First-principles data

- Cu3GaS4 (I-42m): DFT (r2SCAN) formation enthalpy -0.52 eV per atom
- CuMg<sub>2</sub>I<sub>5</sub> (#63): r2SCAN+rVV10 cell volume per atom 33.5 A^3/atom
- LiNbO3-type ZnTiO<sub>3</sub>, temperature: 300: Boltzmann equation in r2SCAN r²SCAN-calculated mean κ<sub>ph</sub> at room temperature 5.24 W/m·K
- ZrCo<sub>2</sub>B<sub>2</sub> (#139): DFT-PBE magnetic moment 0.00 μ_B/atom
- BaHg<sub>2</sub>Tl<sub>6</sub> (#162), no spin: r2SCAN+rVV10 crystallographic density D<sub>x</sub> 11.11 g cm⁻³, cohesive energy (E<sub>coh</sub>) 2.15 eV per atom, electronic density of states at the Fermi level N(E<sub>F</sub>) 0.488 per eV per atom
- La<sub>5</sub>Sn<sub>3</sub> (#140): DFT (r2SCAN) (remark: the magnetic order is undecided) site magnetic moment (max.) 0.37 μ_B, μ_0M_s 0.14 T, abs(P(E<sub>F</sub>)) 47 %, magnetic energy difference ΔE = E<sub>other</sub> − E<sub>FM</sub> (lowest-energy other order) 9 meV per magnetic atom
- LuNiSn<sub>4</sub> (#65): DFT (r2SCAN) hyperbolic window width ΔE 0.00 eV, chroma √(a*² + b*²) 4, perceptual lightness L* 82, CIE a* 1, b* component in CIE L*a*b* color space 3, minimum plasma energy over polarizations 2.55 eV
- Y<sub>2</sub>BeZn<sub>2</sub>Si (#156): DFT (r2SCAN) cell volume per atom 18.7 A^3/atom
- Hg<sub>3</sub>Cl<sub>2</sub> (#139): r2SCAN+rVV10 magnetic moment 0.00 μ_B/atom
- ZnTe (#181): r2SCAN+rVV10 hot-hole energy loss rate via polar optical phonon emission 0.551 eV/ps, hot-hole mean free time for polar phonon emission 24.4 fs, hot-carrier effective mass (holes) 0.399 m_0, 1/ε<sub>∞</sub> − 1/ε_0 entering the cooling rate 0.0306
- Nb<sub>2</sub>O<sub>3</sub>BrCl<sub>3</sub> (#33): an optimally tuned hybrid (PBE-based, with a spin-orbit correction) calculated smallest vertical gap minus fundamental gap at the optimally tuned hybrid level 0.00 eV
- IrCuBe2 (P4/mmm): DFT (r2SCAN) calculated energy band gap 0.00 eV
- ZnInGaSe<sub>4</sub> (#82): r2SCAN, of the electrons alone, at long wavelengths refractive index (RI) 2.614, birefringence 0.002
- LiDyIn2Cl6 (R3): DFT (r2SCAN) formation enthalpy -1.86 eV per atom
- Zr<sub>2</sub>HS<sub>3</sub>Cl<sub>3</sub> (#1): r2SCAN+rVV10 formation enthalpy -1.64 eV per atom
- K<sub>2</sub>MoO<sub>4</sub> (#12): r2SCAN+rVV10 crystallographic density D<sub>x</sub> 3.21 g cm⁻³, decomposition energy (negative if stable) -126 meV per atom, cohesive energy (E<sub>coh</sub>) 5.05 eV per atom; vs expt.: density = 3.105 g/cm³ (monoclinic, X-ray powder diffraction)